Within PBE, the (100) surface of Ga2Al3Sb5 [C2] (19.4 Å film) is found to have an electron affinity of 4.01 eV.

Within PBEsol, a (10-11) slab of trigonal BaCd<sub>2</sub>Sb<sub>2</sub> [P-3m1] (3.7 Å film) is found to have an electron affinity of 3.30 eV.